Calculated properties

When NaInS₂ (I4̄2d) is calculated with HSE06@PBE, the calculated energy band gap is 2.98 eV. When NaInS2 (R-3m) is measured, the band gap is 2.3 eV.
When Y3TaO7 (C2221) is calculated with PBE, the calculated energy band gap is 3.68 eV.